First-principles data

Mg$_{2}$Zn$_{2}$SeTe$_{3}$ [#25]
functional: PBEsol
calculated min. direct gap: 1.183 eV

CdHgZnSe3 [P3m1]
functional: PBE
elastic tensor component C$_{44}$: 14.50 GPa
ν$_{H}$: 0.341
polycrystalline longitudinal elastic wave velocity v$_{l}$: 3.361 km s⁻¹
shear sound speed (polycrystalline): 1.650 km s⁻¹
θ$_{D}$^el: 181.7 K

TaNb$_{3}$CN$_{3}$ [#25], uniaxial [001] strain of -0.5%
functional: PBE
average volume per atom: 11.0 Å3/atom

PbTaGe$_{2}$ [#25]
functional: AM05
average electron speed at the Fermi level: 3.384 10⁵ m/s

BaCaTi$_{2}$O$_{6}$ [#99]
functional: PBEsol+U
calculated electronic band gap: 2.19 eV

NaCoZr$_{2}$H$_{11}$ [#12]
functional: LDA
average volume per atom: 8.4 Å3/atom

VWNbO$_{6}$ [#8]
functional: revPBE
calculated electronic band gap: 0.00 eV

SbGaAs$_{2}$ [#160]
functional: SevenNet-0+D3(BJ) (machine-learned potential)
remark: doubtful: the cell is unstable against strain in DFT
modulus of rigidity (Hill average): 6.85 GPa
modulus of elasticity (Hill average): 19.63 GPa
elastic tensor component C$_{11}$: 67.53 GPa
elastic tensor component C$_{12}$: 39.69 GPa
elastic tensor component C$_{13}$: 38.88 GPa
elastic tensor component C$_{33}$: 67.90 GPa

TaVO5 [Pmn21]
functional: PBE0+D3(BJ)
calculated electronic band gap: 3.95 eV

NiSnSb2 [R3m]
functional: LDA
calculated electronic band gap: 0.00 eV

Li2NbBiO6 [R-3], +3% biaxial strain in the (0001) plane
functional: SevenNet-0 (machine-learned potential)
average volume per atom: 12.2 Å3/atom

AlBNAs [R3m]
functional: r2SCAN+rVV10
unit-cell edge length a: 2.984 Å
length of lattice vector c: 39.67 Å
mass per unit volume: 4.127 g/cm3
mean nearest-neighbour distance: 1.884 Å
minimum first-shell distance around Al: 1.830 Å
longest Al–neighbour distance in the first coordination sphere: 1.927 Å

NaSnP [#186], +1% isotropic strain within the (10-10) plane
functional: PBE
average volume per atom: 26.6 Å3/atom

2H-tin disulfide [#164], [1-100]–[0001] shear strain: +1.8%
functional: GW (G0W0 from PBE)
calculated min. direct gap: 2.488 eV
observed: unstrained SnS2 (CdI2 type (C6), P-3m1): smallest direct gap = 2.88 eV (direct transition, optical absorption)

ordered Si$_{0.5}$Sn$_{0.5}$ [#216], uniaxial [111] strain of +2%
functional: PBE0
remark: doubtful: the step to a band edge, which was taken from another method's bands, may not hold here
calculated electronic band gap: 1.51 eV

In$_{5}$AlAs$_{6}$ [#115]
functional: PET-MAD-S 1.6 (machine-learned potential)
incompressibility: 58 GPa